Calculated properties

CsScS2 [P63/mmc], -4.5% uniaxial strain along [1-100] / DFT (r2SCAN) (remark: without LO-TO splitting) / maximum zone-center phonon frequency (no LO-TO splitting): 377 1/cm
Sr2Au4ZnGaIn2 [C222] / HISS / DOS within ~0.2 eV of E_F: 0.399 states/eV per atom
Rb2Ra2S3 [C2/m] / DFT (r2SCAN) (remark: doubtful) / hole eff. mass (directional harmonic avg.): 1.182 m_0
CsRbK4Te2H2 [I4/mmm], under uniaxial strain of -3% in the [110] direction / DFT-PBEsol / volume per atom: 31.7 Å³ per atom
In2GaAsSb2 [P3m1], -1.5% (0001) biaxial strain / SevenNet-0+D3(BJ) (machine-learned potential) / volume per atom: 30.2 Å³ per atom
WSiC2 [P63mc] / DFT-PBEsol / DOS within ~0.2 eV of E_F: 0.364 states/eV per atom / Voigt–Reuss–Hill shear modulus: 114.9 GPa / VRH Young's modulus: 296.5 GPa / elastic stiffness coefficient c11: 412.3 GPa / elastic stiffness coefficient c12: 153.9 GPa / elastic stiffness coefficient c13: 125.0 GPa
InB3N2Sb2 [P-4m2] / DFT (r2SCAN) (remark: without LO-TO splitting) / maximum zone-center phonon frequency (no LO-TO splitting): 697 1/cm
Sc2InN3 [I4/mmm], at 20 GPa / DFT (r2SCAN) (remark: without LO-TO splitting) / maximum zone-center phonon frequency (no LO-TO splitting): 642 1/cm
Rb2TlRhF6 [Fm-3m] / optB88-vdW (remark: without LO-TO splitting) / maximum zone-center phonon frequency (no LO-TO splitting): 500 1/cm
Ir5Ni [P4/mmm] / optPBE-vdW / volume per atom: 14.1 Å³ per atom
In3Ga2AlAs6 [P-4m2] / DFT (r2SCAN) / formation energy: -0.43 eV atom⁻¹
Ga5AlN6 [Cmmm], +2% (001) biaxial strain / MACE-MPA-0 (machine-learned potential) / strain energy E_s: 5.928 meV/atom / mean in-plane stress (negative in compression): 4.732 GPa